DFT results

rev-vdW-DF2 run on PbSn3La4O4 (I4mm) (remark: doubtful: it includes the strain energy of another functional's geometry) finished: energy of mixing from LaSnO and LaPbO in the P4/nmm structure = 2.163 meV/atom
DFT-r2SCAN run on CsCl-type AlRh finished: volume = 13.2 Å³ per atom
DFT-r2SCAN run on IrRhCu2 (P4mm) finished: calculated band gap = 0.00 eV
DFT-HSE06 run on SnAl4Pt (P4/mmm), on the lattice of PtAl4Ge finished: calculated band gap = 0.00 eV
DFT-HSE06 run on ordered Mg0.5Cd0.25Zn0.25Te (P-4m2), +3% biaxial strain in the (110) plane, other dimensions held finished: calculated smallest direct gap = 2.101 eV
PET-OMat-S (machine-learned potential) run on Mg2GeO4 (Fd-3m), +2% biaxial strain in the (001) plane finished: energy relative to the unstrained cell = 6.765 meV/atom, mean in-plane stress, positive in tension = 5.057 GPa
optB86b-vdW run on Mo6RuAg (Pm-3) finished: calculated band gap = 0.00 eV
MACE-MPA-0 (machine-learned potential) run on Mo3SiGe5 (C2) finished: bulk modulus = 186 GPa
B1WC run on SnRhV (F-43m) finished: calculated band gap = 1.30 eV
DFT-HSE06 run on Fr2CuAgO4 (Amm2), +2% uniaxial strain along [100] finished: lowest optical phonon at the zone centre (negative if imaginary) = 38.37 cm⁻¹
GAM run on BaInO6I (P312) finished: lowest optical phonon at the zone centre (negative if imaginary) = 91.43 cm⁻¹, mean electronic relative permittivity = 3.349, long-wavelength refractive index (mean over directions) = 1.830, birefringence (extraordinary less ordinary index) = -0.128
DFT-r2SCAN run on In2Al3P4Sb (Cm) finished: volume = 24.0 Å³ per atom
DFT-PBEsol run on ordered CdS0.5Se0.5 (R3m), +3% biaxial strain in the (0001) plane, other dimensions held finished: calculated smallest direct gap = 0.508 eV
DFT-PBEsol run on Zn2Y3Sr (P4/mmm), on the lattice of SrCa3Zn2 finished: density of states within about 0.2 eV of the Fermi level = 1.465 states/eV per atom, Drude plasma energy (mean over directions) = 2.695 eV, Drude plasma energy (in the basal plane) = 3.075 eV, resistivity times mean free path, ρλ (mean over directions) = 16.90 10⁻¹⁶ Ω m², resistivity times mean free path, ρλ (in the basal plane) = 13.06 10⁻¹⁶ Ω m², resistivity times mean free path, ρλ (along c) = 41.03 10⁻¹⁶ Ω m²
PBEsol+D3 run on CaMgSi (F-43m) (remark: without LO-TO splitting) finished: top optical phonon = 285 cm⁻¹
DFT-r2SCAN run on ZnB2SiO6 (R-3) finished: lowest optical phonon at the zone centre (negative if imaginary) = 181.1 cm⁻¹
DFT-HSE06 run on HgYCsF6 (P312), +2% uniaxial strain along [0001] finished: calculated smallest direct gap = 5.431 eV
WC run on damiaoite (In2Pt), +2.25% uniaxial strain along [110], other dimensions held finished: lowest optical phonon at the zone centre (negative if imaginary) = 125.6 cm⁻¹
DFT-r2SCAN run on pyrochlore Ti2Lu2O7, -0.5% uniaxial strain along [001] finished: energy relative to the unstrained cell = 0.282 meV/atom, uniaxial stress, positive in tension = -1.589 GPa
TPSS run on Ba2LaNbO6 (I4/m) finished: calculated band gap = 3.32 eV
DFT-HSE06 run on TlIrFeHf (F-43m) finished: energy of formation = 0.00 eV per atom
PET-OMat-S+D3(BJ) (machine-learned potential) run on ordered Cd0.25Mg0.75Se0.25Te0.75 (Amm2) finished: bulk modulus = 39 GPa
vdW-DF3-opt1 run on Zr2N2O (I4/mmm) finished: bulk modulus = 155 GPa
DFT-r2SCAN run on ScAg2NaCl6 (R-3), +2% uniaxial strain along [1-100] finished: volume = 24.1 Å³ per atom
r2SCAN+rVV10 run on ordered ZnSn0.5Si0.5O3 (R3), +2.4% biaxial strain in the (11-20) plane finished: energy relative to the unstrained cell = 12.92 meV/atom, mean in-plane stress, positive in tension = 8.566 GPa
DFT-r2SCAN run on chalcopyrite CdSiSb2 finished: hole mass (harmonic mean over directions) = 0.087 m_e, shear modulus (Hill average) = 25.93 GPa, Young's modulus (Hill average) = 66.57 GPa, elastic constant C11 = 76.72 GPa, elastic constant C12 = 37.87 GPa
HISS run on CrMnAl (I4mm) finished: elastic Debye temperature = 710.7 K
CHGNet 0.3.0 (machine-learned potential) run on ordered Pd2In0.5Ga0.5Al2 (C2/m), -1% uniaxial strain along [001] (remark: doubtful: it relaxed to a cell whose proportions differ from the given one's by over 8%) finished: volume = 17.3 Å³ per atom
MS-PBEl run on Pb2CaTeO6 (C2/m) finished: energy of formation = -1.49 eV per atom
DFT-HSE06 run on ordered Hf0.5Zr0.5Ni2B2 (Cmmm) finished: volume = 10.1 Å³ per atom
DFT-HSE06 run on NiBa2Si3 (Pmm2) finished: elastic Debye temperature = 328.1 K
r2SCAN+D3(BJ) run on Te4As3PI4 (P3m1), +2.4% uniaxial strain along [1-100] finished: calculated band gap = 1.02 eV